formula & symmetry & case & functional & remark & calculated energy band gap [eV] & experiment \\
\hline
Ca2Mg2Zn4As2Te3Se2 & R3m & - & an optimally tuned hybrid with spin-orbit coupling & - & 1.80 & - \\
Li2MgNi3O8 & R-3m & - & DFT-HSE06 & - & 2.70 & - \\
lithium magnesium hafnium nitride (Li$_{2}$MgHf$_{2}$N$_{4}$) & P3m1, No. 156 & - & DFT-HSE06 & - & 1.38 & - \\
copper aluminum chromium sulfide (CuAl$_{2}$Cr$_{3}$S$_{8}$) & R3m, No. 160 & - & DFT-HSE06 & - & 2.08 & - \\
Na$_{3}$LiP$_{4}$O$_{12}$ & C2, No. 5 & - & DFT-HSE06 & - & 7.38 & - \\
ordered BSe$_{0.5}$S$_{0.5}$ & P-1, No. 2 & - & DFT-HSE06 & - & 3.53 & - \\
NaCl-type BaO & - & - & r²SCAN0 & - & 4.23 & band gap = 3.8 eV (cubic, 300 K) \\
SrSi(BO$_{3}$)$_{2}$ & R-3, No. 148 & - & DFT-HSE06 & - & 7.51 & - \\
AgCuZnSnO$_{4}$ & I-4, No. 82 & - & DFT-HSE06 & - & 0.00 & - \\
Ba$_{2}$SeF$_{2}$ & I4/mmm, No. 139 & - & DFT-HSE06 & - & 3.84 & - \\
Ba3ScBi3 & Cmce & - & DFT-HSE06 & - & 1.24 & - \\
NaLi5MgTe4 & R3m & - & optB86b-vdW & - & 1.25 & - \\
ordered Ba$_{1.5}$Sr$_{0.5}$C$_{3}$ & Pm, No. 6 & - & r²SCAN+rVV10 & - & 1.01 & - \\
barium cadmium silicide (Ba$_{3}$CdSi$_{2}$) & P2$_{1}$/c, No. 14 & - & DFT-HSE06 & - & 0.77 & - \\
La$_{2}$Ti$_{2}$SiO$_{9}$ & C2/m, No. 12 & - & DFT-HSE06 & - & 4.26 & - \\
GeSCl$_{2}$ & Pna2$_{1}$, No. 33 & - & DFT-HSE06 & - & 4.60 & - \\
KScGeO$_{4}$ & Pnma, No. 62 & - & DFT-HSE06 & - & 5.47 & - \\
Zr$_{2}$CN & P4/mmm, No. 123 & - & DFT-r2SCAN & - & 0.00 & - \\
Cs$_{2}$S$_{3}$O$_{10}$ & C2/c, No. 15 & - & DFT-HSE06 & - & 7.20 & - \\
Ba4Hf3O8(O2)2 & C2/c & - & DFT-HSE06 & - & 4.59 & - \\
Cu12Zn6Ge5PoSe24 & C2 & - & DFT-HSE06 & - & 0.92 & - \\
Li2Mo3S4 & P1 & start: r²SCAN & GW (G0W0@r²SCAN) & - & 2.03 & - \\
scandium gallium oxide (ScGa$_{3}$O$_{6}$) & Pna2$_{1}$, No. 33 & - & G0W0 with spin-orbit coupling & - & 5.61 & - \\
Ag2PbMgS4 & I-4 & - & DFT-HSE06 & - & 0.93 & - \\
LaMo$_{2}$SbO$_{9}$ & C2/c, No. 15 & - & DFT-HSE06 & - & 4.32 & - \\
Zn3OF4 & P-4m2 & - & DD-r²SCANH with spin-orbit coupling & - & 7.17 & - \\
rubidium erbium iridium sulfide (Rb$_{7}$Er$_{6}$IrS$_{14}$) & R-3, No. 148 & - & DFT-HSE06 & 4f levels left out & 2.87 & - \\
LiFeAsO$_{3}$ & P1, No. 1 & - & r²SCAN+U & - & 2.89 & - \\
rubidium calcium tin oxide (Rb$_{2}$CaSnO$_{4}$) & I-4, No. 82 & - & DFT-HSE06 & - & 4.39 & - \\
DyCuO2 & R-3m & - & DFT-HSE06 & 4f levels left out & 3.92 & - \\
Mg2Zn2Ta2O9 & P-3c1 & - & DFT-HSE06 & - & 5.44 & - \\
yttrium scandium silicide (YSc$_{2}$Si$_{2}$) & I4/mmm, No. 139 & - & DFT-r2SCAN & - & 0.00 & - \\